First-principles data

Si12O23 [P1, triclinic] was studied in r2SCAN, where its heavier-to-lighter carrier mean effective mass ratio equals 9.01.
Within derived from a calculation of effective masses (r2SCAN on HSE06's structure, without spin-orbit coupling), CaTeO3 [Pnma, orthorhombic] is found to have a heavier-to-lighter carrier mean effective mass ratio of 1.03.